Computed values

Q: What does ωB97X-D3(BJ) give for gaseous AsHPh⁻ (singlet, anion of: hydrido(phenyl)arsenic)?
A: The ZPVE is 2.643 eV.

Task: estimate the r²SCAN+rVV10 result for the (0001) surface of α-Al2O3 with 5.1 HCl per nm² adsorbed on the clean surface (1.37 nm^2 surface supercell).
Answer: N_broken (back bonds, per cell) 0.0

Q: What does ωB97M-V//PBE0-D3(BJ) give for the gas-phase reaction AsMe2(NiPr2) → AsMe2 + NiPr2 (remark: not checked against measurements)?
A: The BDE at 298 K is 229.8 kJ/mol, the reaction Gibbs free energy at 298 K and 1 bar is 170 kJ/mol, the reaction Gibbs free energy at 500 K and 1 bar is 130 kJ/mol and the reaction Gibbs free energy at 700 K and 1 bar is 90 kJ/mol.

Q: What does rev-vdW-DF2 give for the band of the antisymmetric N-C stretch of CH3 bonded to N (mixed with the skeletal bend at Si bonded to two C and two N; one mode per cell) at the reacting site after the step N-H* + SiMe2(NMe2)2 → N-SiMe2(NMe2)* + HNMe2 on β-Si3N4(0001) with surface densities of 6.0 nm⁻² for NH2 and 6.0 nm⁻² for NH (supercell cross-section 1.5 nm²) (remark: the product may have lower forms)?
A: The mean internuclear distance r of the bonds taking part in the stretch is 1.457 Å.

Q: What does HSE06-D3(BJ)//r²SCAN+rVV10 give for the reaction [C2H3O2]* + Ru(EtCp)(dmpd) → dmpd* + [C2H3O2]Ru(EtCp) (Ru(EtCp)(dmpd) = (2,4-dimethylpentadienyl)(ethylcyclopentadienyl)ruthenium) at a full inhibitor layer of acetic acid (bound by AcOH + OH* → C2H3O2* + H2O; 0.7 per nm²) on methylated amorphous SiO2 with 2.8 Si-CH3/nm² and 1.4 OH/nm² (model of SiOCH) (simulation cell cross-section 1.45 nm²) (remark: not checked against measurements; one patch of a glass that a learned potential made; the slab may have a lower form)?
A: The reaction energy from the separated reactants to the adsorbed products is 0.60 eV and the E(separated products) − E(separated reactants) is 1.94 eV.

Task: estimate the CCSD(T)//ωB97X-D3(BJ) result for the gas-phase dissociation AlMe3(CO) → AlMe3 + CO (remark: not checked against measurements).
Answer: 0 K bond dissociation energy 0.28 eV

Task: estimate the rev-vdW-DF2 on r²SCAN+rVV10 geometries result for one Xe atom in fluorosilicate glass (SiOF) with 7% F (modelled as Si36F8O68) (remark: not checked against measurements; the glass is a bond-switching model).
Answer: insertion energy at the most favorable site (from the gas phase, negative when bound, median across 5 cells) -0.23 eV

Task: estimate the r²SCAN-D4//ωB97X-D3(BJ) result for the CH⁺ + CH2 + 2e⁻ fragmentation channel of gas-phase C2H3 under electron impact (parent molecule: vinyl radical) (remark: not checked against measurements).
Answer: thermodynamic threshold energy at 0 K 18.06 eV

Task: estimate the HSE06 on r²SCAN geometries result for a Zn atom (neighbours O at 1.96, 1.98 and 2.03 Å; nearest metal Ga at 2.77 Å; 1.81 Å from the defect) at an O vacancy (charge +1; the missing O was bonded to 1 Ga and 2 Zn; nearest metals Ga at 1.5 Å, Zn at 1.8 Å, Zn at 2.1 Å, Zn at 3.4 Å and Ga at 3.6 Å) in InGaZnO4 in a low-density amorphous state at 5.24 g/cm³ (remark: a learned potential made the glass; this form is never the stable one in HSE06).
Answer: s contribution to the local spin moment in the PAW sphere 0.076 electrons, α minus β p-electron population in the atom's PAW sphere 0.056 electrons and d-projected spin population within the atomic PAW sphere 0.003 electrons

Task: estimate the ωB97X-D3(BJ) result for gaseous CHFBr⁻ (singlet, anion of: bromofluoromethyl radical).
Answer: ZPVE 0.419 eV

Q: What does ωB97M-V//r²SCAN+rVV10 give for the reaction Ga* + 3 F* + CH4(g) → GaF2(CH3)(g) + HF(g) at the added Ga atom (originally bonded to 6 F) on GaF3(01-12) + 1 GaF3 unit (2.01 nm^2 surface supercell) (remark: r2SCAN+rVV10 missed its lab check on which materials etch)?
A: The overall reaction energy per atom removed is 3.28 eV.

Q: What does r²SCAN+rVV10 give for Be-doped rock-salt MgO (2 Be replacing Mg in 16 formula units) (-2% biaxially strained (001) film, modeled by one quasi-random P1 supercell) (remark: not checked against measurements)?
A: The O contribution to the valence band maximum is 0.97, the oxygen character of the conduction-band-edge states is 0.50, the magnesium character of the conduction-band-edge states is 0.38 and the beryllium character of the conduction-band-edge states is 0.12.

Task: estimate the harmonic transition-state theory on optB88-vdW//rev-vdW-DF2 result for the reaction MoO2Br2* + Zn* → MoO2Br* + ZnBr* on Mo(110) (remark: the same calculation in rev-vdW-DF2 missed its lab check on barriers; only an estimate, as no saddle converged).
Answer: log10 of the site-normalized forward rate constant in s⁻¹ at unit coverages, 200 °C -0.9, log10 of the site-normalized forward rate constant in s⁻¹ at unit coverages, 300 °C 1.5, log10 of the site-normalized forward rate constant in s⁻¹ at unit coverages, 400 °C 3.3 and log10 k_b (s⁻¹ per site, unit coverages) at 300 °C 4.2

Q: What does DFT-r2SCAN give for grain-boundary S in fcc Cu (Σ7 twist, (111) plane) (areal solute density 1/1.16 nm⁻²) (remark: not checked against measurements)?
A: The surface binding energy of the solute relative to a substitutional site in bulk Cu, negative for binding, at the most stable site on either fracture surface is -2.22 eV.

Q: What does r²SCAN+rVV10//rev-vdW-DF2 give for the elementary step CN* → C* + N* on CoSi(100) (Co/Si-terminated) (remark: not checked against measurements; the surface itself rearranges; the energy of spin polarization is rev-vdW-DF2's; the slab's lower magnetic state isn't used)?
A: The ΔE of reaction with adsorbates at infinite separation is 1.07 eV.

Q: What does DFT-HSE06 give for the N vacancy complexed with a Fe-for-Ga substitution in α-GaN (charge +2, spin 2, about Cs symmetry, nucleus: Ga with 4 N at 1.94 to 1.96 Å, 3.2 Å from the atom with the most spin, mean of 2 alike) (remark: the sign means little, as η is near 1)?
A: The e²qQ/h for ⁶⁹Ga is 5.94 MHz and the electric field gradient asymmetry parameter is 0.95.

Task: estimate the DFT (LDA) result for a 3-layer stack of WSe2 in AbA BcB AbA stacking (sites lettered from the bottom, anions in capitals, doped by two symmetric gates, carriers at 300 K, atoms held fixed, steps are vacuum above minus below, each extrapolated to the plane midway between the outermost atoms) (remark: the same calculation in r2SCAN+rVV10 missed its lab check).
Answer: electrostatic potential step Δφ at a 2D hole density of 3×10¹³ cm⁻² 0.0 mV, electrostatic potential step Δφ at a 2D hole density of 1×10¹³ cm⁻² 0.0 mV, electrostatic potential step Δφ at a 2D hole density of 0.3×10¹³ cm⁻² 0.0 mV, potential step at charge neutrality 0.0 mV, electrostatic potential step at n_e = 0.3×10¹³ cm⁻² 0.0 mV and electrostatic potential step at n_e = 1×10¹³ cm⁻² 0.0 mV

Task: estimate the RPBE-D3//r²SCAN+rVV10 result for octafluorocyclobutane adsorbed on Si(100)-(2×1), with one H on each dimer atom (adsorbed without dissociation, 0.85/nm²) (remark: not checked against measurements).
Answer: E_slab+ads − E_slab − E_ads,free -0.15 eV

Q: What does PBEsol on HSE06 geometries give for a Mn-for-Hf substitution in monoclinic HfO2 [P2_1/c] (charge 0, spin 3/2, about C1 symmetry, nucleus: O with 1 Mn at 1.86 Å and 2 Hf at 2.08 to 2.09 Å, 1.86 Å from the atom with the most spin)?
A: The ¹⁷O Fermi contact term is -0.30 MHz, the anisotropic part b of the ¹⁷O hyperfine interaction (A∥ = a_iso + 2b) is 4.13 MHz, the ¹⁷O C_Q is -4.51 MHz and the atomic spin population (Voronoi partitioning) is 0.017 electrons.

Q: What does DFT-HSE06 give for Cu on Ta's site in B-Ta2O5 [C2/c]?
A: The nearest-neighbour Cu–O distance, charge state -3 is 1.90 Å, the distance of the Cu atom from the lattice site, charge -3 is 0.09 Å, the nearest-neighbour Cu–O distance, charge state -4 is 2.02 Å and the distance of the Cu atom from the lattice site, charge -4 is 0.08 Å.

Q: What does r²SCAN+rVV10 give for a free-standing (011) slab of polar orthorhombic (Pca21) Hf0.5Zr0.5O2 with 6 cation layers (spontaneous polarization along c, Hf/Zr/Hf/Zr plane sequence, bare slab) (remark: not checked against measurements; it may have no barrier to the lower form; only metastable; the k-mesh can miss a band edge)?
A: The χ (bulk CBM, P⁺ surface) is 1.97 eV and the EA (bulk band edge, negative polar face) is 2.65 eV.

Q: What does r²SCAN+rVV10 give for TaCl5 adsorbed on bare RuAl(110) (coverage 1.00 per nm², intact) (remark: at best metastable, as a reacted form is lower in r2SCAN+rVV10)?
A: The shortest Ta-Al bond length between adsorbate and surface is 2.62 Å, the shortest Cl-Ru bond length between adsorbate and surface is 2.40 Å and the largest change in Ta-Cl bond length on adsorption is 0.156 Å.

Q: What does ωB97X-D3(BJ) give for gaseous GeH2(PMe3)⁻ (doublet, in loosely held pieces, anion of: dihydrido(trimethylphosphine)germanium) (remark: the ion is at best metastable)?
A: The distance between the closest pair of germanium and hydrogen atoms is 1.613 Å and the interatomic distance d(Ge-P) is 4.685 Å.

Q: What does r²SCAN+rVV10 give for the reaction Ru(tmm)(CO)3 → C7H5O3Ru* + H* (by C-H scission; Ru(tmm)(CO)3 = tricarbonyl(trimethylenemethane)ruthenium) at a full inhibitor layer of butanal (bound by butanal → C4H7O* + ½ H2; 3.8 per nm²), less one molecule per cell, on bare (0001) face of ruthenium (simulation cell cross-section 1.57 nm²) (remark: an unconfirmed saddle; the inhibitors move aside, over an unknown barrier)?
A: The Bader charge of the reacting Ru atom at the transition state is 0.09 e, the Bader charge of the reacting C atom at the transition state is -0.36 e and the Bader charge of the reacting H atom at the transition state is -0.03 e.

Q: What does HISS give for an O vacancy with added H near the interface of amorphous Al2O3 on amorphous InGa3Zn2O8 (2.0 Å into the amorphous Al2O3 from interface 1) (remark: one site in one model; shallow levels aren't counted; the passivant doesn't stay bonded at the defect; includes a wider rearrangement of the stack)?
A: The stable charge q between the valence and conduction band edges of a-InGa3Zn2O8 is 3 e.

Q: What does PBEsol ΔSCF on r²SCAN+rVV10 geometries give for a Sn atom (in C6H20N3Sn, which has no bond to the surface; bonded to 3 N) of reacted Sn(NMe2)4 (split into C6H20N3Sn (with H2 from the slab, with no bond to the surface) and C2H7N (with H from the slab, with no bond to the surface)) on O/TiN(111) (1 ML in bulk-continuation N sites, 1/3 of the O present as OH) (surface coverage 1.08 nm⁻²) (remark: not checked against measurements; an idealized termination; other products may be lower; the hole is probably overscreened in this small cell; a charge-transfer final state, so the main line may lie higher)?
A: The core-level Sn 3d5/2 binding-energy shift (relative to Sn bonded to 4 N in gaseous Sn(NMe2)4, after adding the adsorbate-free surface's work function) is -1.42 eV.

Q: What does PBEsol on rescaled r²SCAN geometries give for a free-standing (110) nanofilm (thickness 0.68 nm) of tetragonal MoSi2 [I4/mmm] (slab of 3 atomic layers, ordered N adlayer (5.6 atoms/nm²) on the top surface, 300 K, transport along [1-10]) (remark: not checked against measurements)?
A: The G_ball/W is 3.39 G₀/nm, the ballistic conductance per unit area is 0.388 ×10¹⁵ S/m², the ballistic conductance per area normalized to the bulk value is 3.19, the electrical conductivity normalized to the bulk value for the same constant relaxation time is 2.24 and the fraction of the adsorbate-free film's ballistic conductance along the same lattice direction is 0.596.

Task: estimate the DFT-PBEsol result for antipolar orthorhombic Pbca Hf0.5Zr0.5O2 with an yttrium cation fraction of 6.25% and a compensating oxygen-vacancy concentration of 1.56% of O sites (in-plane cell vectors of the polar phase's (111) plane scaled by +3% biaxial strain, own orientation of lowest energy, one special quasi-random Hf15Zr15Y2O63 cell) (remark: not checked against measurements).
Answer: shortest pseudocubic lattice parameter 5.100 Å, pseudocubic lattice parameter b_pc, with a_pc ≤ b_pc ≤ c_pc 5.143 Å and largest pseudocubic lattice parameter 5.295 Å

Task: estimate the r²SCAN-D4//ωB97X-D3(BJ) result for the gas-phase dissociative ionization e⁻ + GeFBr3 → GeBr3 + F⁺ + 2 e⁻ (remark: not checked against measurements).
Answer: thermodynamic threshold energy at 0 K 22.37 eV

Task: estimate the ωB97M-V//ωB97X-D3(BJ) result for the gas-phase dissociative electron attachment e⁻ + Y(NH2)2 → Y(NH2) + NH2⁻ (remark: not checked against measurements).
Answer: thermodynamic threshold energy at 0 K 2.91 eV

Q: What does HSE06 ΔSCF give for an N atom (bonded to 4 Si at 1.79 to 1.83 Å; 1.8 Å from the defect's centre; 5.6 Å into the amorphous Si3N4 from the interface) at a Si dangling bond (backed by three N) (charge +1; 6.4 Å into the amorphous Si3N4 from the interface) in a stack of SiO2-on-Si3N4 structure (remark: atoms' shifts narrowly missed their lab check; one small model of the interface)?
A: The N 1s core-level shift with respect to the mean binding energy in the interior of a-Si3N4 without the defect is 1.99 eV.

Q: What does r²SCAN+rVV10 give for the reaction Ga(Me2amd)2* + F* + H(Me2amd)(g) → Ga(Me2amd)3* + HF(g) (Me2amd = N,N'-dimethylacetamidinate) at a top Ga atom (originally bonded to 3 F and 2 O) on fluorinated β-phase Ga2O3(010) with 11.6 F per square nanometre (1.37 nm^2 surface supercell) (remark: not checked against measurements; a state is an ion pair, not a neutral adsorbed molecule; a state may be metastable; the surface is metastable, as it has a lower form)?
A: The reaction energy of ligand uptake is 0.66 eV.